First-principles data

An ordered monolayer of the thiol C8H18S (R-SH → RS* + ½ H2, R = octyl) on clean Pd(111) (3.81 molecules per nm², 1 per cell) was studied in r2SCAN+rVV10 on rev-vdW-DF2 geometries (remark: this kind of calculation missed its lab check; r2SCAN+rVV10's magnetism here may be an artefact; such changes were mostly too negative), where its work function change upon coating equals -1.52 eV.
Within DD-RSH-CAM, a Sr-on-Zn substitution in zincblende zinc selenide [#216] is found to have a most positive thermodynamically stable charge state of 1 e and a minimum stable charge state of 0.00 e.